| Crystal | Symmetry | Functional | Formation energy [eV per atom] |
|---|---|---|---|
| BaRuSi | P4/nmm | r2SCAN | -0.62 |
| TiTc2Sb | Fm-3m | r2SCAN | -0.40 |
| AlB2-type yttrium diboride | - | r2SCAN | -0.63 |
| ThSn<sub>2</sub> | Cmcm | r2SCAN+rVV10 | -0.62 |
| Sc<sub>3</sub>Zn<sub>2</sub>Al | Cmmm | PBEsol | -0.42 |
| GaSbSe3 | Pnma | HSE06+D3 | -0.46 |
| Mn<sub>2</sub>RhSn<sub>3</sub> | Cmmm | r2SCAN | -0.24 |
| α-lanthanum metaborate | - | HSE06 | -2.89 |